{"compound": "F2 O1 Ti1", "space_group": "P4/mmm, tetragonal", "system": "under 4.5 GPa", "method": "DFT-PBEsol", "remark": "doubtful", "electron effective mass [m_e]": 1.22}